crystal, system, functional, intrinsic atomic orbital charge on the central Si [e], intrinsic atomic orbital charge on the leaving Si [e]
second intermediate in the aqueous cleavage of the Si-Si bond of SiH2(OH)-Si(GeH3)3 (a cluster model of SiGe) by OH⁻, "3 further explicit waters, etchant at 1 mol/L, associative path; at this point: with the bond broken and a new group on the center", ωB97M-V/SMD//B3LYP-D4, 1.37, -0.36